| compound | symmetry | system | theory | shortest hydrogen-titanium distance [Å] | off-centre distance of hydrogen from the closest ideal silicon site (vacated) [Å] |
|---|---|---|---|---|---|
| hexagonal pentatitanium trisilicide | P6_3/mcm, hexagonal | H at a vacancy trap on the Si sublattice, hydrogen with 3 Ti in its first coordination shell | r2SCAN | 1.91 | 1.26 |